α-cristobalite SiO2(101) with 4.9 single silanols per nm², band of the bend of OH bonded to B (mixed with the Si-O stretch of O bonded to B and Si; B-O stretch of O bonded to B and Si; the highest in wavenumber of 3 such; one mode per cell) at the reacting site before the step B-O-H* + Hf(NMe2)4 → B-O-Hf(NMe2)3* + HNMe2 (earlier: BCl3 binds at O-H and loses Cl as HCl, then H2O replaces the grafted group's Cl with OH, releasing HCl (twice)), 1.6 nm² cell | rev-vdW-DF2 (remark: such values missed their lab check in r2SCAN+rVV10) | harmonic wavenumber: 1070 cm-1